Crystal	Symmetry	Case	Theory	Remark	Result	experiment
Ti4C3Bi	P63/mmc, No. 194	point defect N_{C} (site 1 of 2), dopant: N, 4.17%	OFR2	-	N(E) within ~0.4 eV of EF 0.506 states/eV per atom	-
tetragonal In2S3	-	point defect Sb_{S} (site 1 of 3), on 1 of 24 sublattice sites	PBEsol	doubtful	net spin magnetic moment per cell 0.110 Bohr magnetons; largest on-site spin moment 0.033 Bohr magnetons	-
(001) La5PSe4 surface	I4/mmm, No. 139	slab thickness = 15.0 Å	r²SCAN+rVV10	-	workfunction 2.23 eV	-
Cu2ZnSnS4	I-42m, No. 121	point defect Zr_{Cu}, on 1 of 10 sublattice sites	TM	doubtful: the moment doesn't fit the electron count, so bands are partly filled on this k-mesh	calculated ε(lowest unoccupied) − ε(highest occupied) 0.000 eV	-
Pd3AuBi2Sb6	R-3, No. 148	-	r2SCAN	-	volume 24.3 Å³/atom	-
L12 MnPt3	Pm-3m	-	LDA	-	N(E) within ~0.2 eV of EF 0.862 states/eV per atom; average band velocity magnitude at EF 3.882 10⁵ m/s; electron spin polarization in an energy window around EF 31.75 %; largest on-site spin moment 3.579 Bohr magnetons	ordered moment 3.64 μB (Cu3Au type, for Mn, ordered state)
ZrS2	R-3m, No. 166	-	SevenNet-l3i5+D3(BJ) (machine-learned potential)	-	volume 22.4 Å³/atom	-
BaO6Br2	C2/c, No. 15	neutral point defect V_{Br}, 36-atom supercell, referenced to the pure elements	r2SCAN	-	E_form 1.20 eV	-
(010) ordered GeS0.4Se0.4Te0.2 surface	Cm, No. 8	slab thickness = 3.9 Å	PBEsol	-	mean distance to the closest neighbouring atom 2.504 angstrom; film thickness (nucleus to nucleus) 2.447 angstrom; minimum distance between any two atoms 2.421 angstrom	-
A15 Cr3Ir	-	point defect Co_{Ir}, dopant: Co, 25%	PBEsol+DMFT	-	largest screened d-shell local moment in the paramagnetic phase 0.384 Bohr magnetons; largest instantaneous d-electron local moment 2.028 Bohr magnetons	-
TaW2B6	R-3m	-	MACE-MPA-0 (machine-learned potential)	-	volume 8.9 Å³/atom	-
PdAsN	P213	-	HSE06	doubtful: it includes the strain energy of another functional's geometry	excess enthalpy over a mechanical mixture of Pa-3 PdN2 and Pa-3 PdAs2 153.9 meV/atom	-
Mn3Al9Ga	C2/m, No. 12	intermediate pair	HISS	doubtful: it includes the strain energy of another functional's geometry	energy of the pair relative to the two isolated defects 0.003 eV	-
ScInN2	Pmma	C substituting for N (next to 5 In and 1 Sc), 1 in 16	HSE06	-	substitutional energy 3.49 eV	-
ordered InP0.5As0.375Sb0.125	Cm, No. 8	neutral point defect V_{In} (site 6 of 8), 32-atom supercell, referenced to the pure elements	PBEsol	doubtful	E_form 3.26 eV	-
MgHfTi2O7	C2, No. 5	-	PBEsol+DMFT	-	largest screened d-shell local moment in the paramagnetic phase 0.000 Bohr magnetons; largest instantaneous d-electron local moment 1.193 Bohr magnetons	-
Nb2RuAl3	P63/mmc, No. 194	-	LDA	doubtful: the average over energy may be far from the value at the Fermi level itself, and can even change the other way	N(E) within ~0.4 eV of EF 0.645 states/eV per atom	-
Rh2Ir3Pt3	C222, No. 21	-	HSE06	-	bulk modulus B 329 GPa	-
TaPtCu4	F-43m	-	AM05	-	N(E) within ~0.4 eV of EF 0.437 states/eV per atom	-
In3GaAl3N7	Cm	-	HSE06	-	calculated widest gap in the density of states around EF 2.079 eV; calculated ε(lowest unoccupied) − ε(highest occupied) 2.079 eV	-
K2MgCl2I2	I4/mmm, No. 139	point defect Te_{Cl}, on 1 of 10 sublattice sites	LDA	-	calculated widest gap in the density of states around EF 2.157 eV; calculated ε(lowest unoccupied) − ε(highest occupied) 0.294 eV	-
ScAuAg	-	(110) film, about 7 Å thick, with Cd for the outermost Ag	PBEsol	-	workfunction 4.30 eV	-
Au13Cu2	P-1, No. 2	-	r2SCAN	-	N(E) within ~0.4 eV of EF 0.274 states/eV per atom	-
Pd2Si	P31m, No. 157	point defect Na_{Si} (site 2 of 2), on 1 of 9 sublattice sites	r2SCAN	-	N(E) within ~0.4 eV of EF 0.283 states/eV per atom	-